Crystal, Symmetry, System, Method, Remark, Result
Na2SeS, P6_3mc, -, r2SCAN, -, mean atomic volume 23.4 Å³/atom
hcp Pd, P63/mmc, -, r2SCAN, -, mean density of states in a window of roughly ±0.2 eV centred on E_F 2.296 states/eV per atom; ⟨v_F⟩ 2.542 10⁵ m/s
LuFeGe2, Cmcm, -4.5% biaxial strain parallel to (001), r2SCAN, -, mean atomic volume 16.7 Å³/atom
LaMnTiSn2, I-4m2, -, PBEsol, doubtful, mean atomic volume 22.7 Å³/atom
SnSb2Te4, R-3m, uniaxial [1-100] strain of +1.5%, HSE06, -, calculated bandgap 0.45 eV
AgBiTe2, R-3m, P-3m1 before relaxation, HSE06, doubtful: it includes the strain energy of another functional's geometry, formation energy -0.19 eV per atom
AlCoSe3, Cmc2_1, -, r2SCAN, -, mean atomic volume 18.8 Å³/atom
In2CO, R-3m, -, PBEsol, -, mean atomic volume 14.7 Å³/atom
NiCu5Sn2, Pmm2, with the lattice vectors of AgCu5Sn2, LDA, -, mean density of states in a window of roughly ±0.2 eV centred on E_F 0.387 states/eV per atom
Ba2IrPtIn4, Amm2, +2% uniaxial strain along [010], PET-OMat-S (machine-learned potential), -, strain energy E_s 0.928 meV atom⁻¹; tension-positive uniaxial stress 0.557 GPa
Cd3Hg5Se4Te4, R3m, -, HSE06, -, calculated bandgap 0.00 eV
Ga3Al5N7Sb, P3m1, -, PET-OMat-S (machine-learned potential), -, stiffness matrix element C11 261.2 GPa; stiffness matrix element C12 84.69 GPa; stiffness matrix element C13 6.73 GPa; stiffness matrix element C33 71.91 GPa; stiffness matrix element C44 -1.89 GPa